Crystal, Symmetry, Theory, Remark, Excess enthalpy over a mechanical mixture of Imm2 Al₂S₃ and Imm2 Al₂Se₃ [meV/atom]
Al₄Se₅S, "Cm, no. 8", rev-vdW-DF2, doubtful: it includes the strain energy of another functional's geometry, 2.948